{"compound": "Al2ZnMgSc2O8", "space_group": "Imm2", "method": "PBE", "remark": "doubtful: it includes the strain energy of another functional's geometry", "energy of mixing from ScZnAlO4 and ScMgAlO4 in the Imma structure [meV/atom]": -1.430}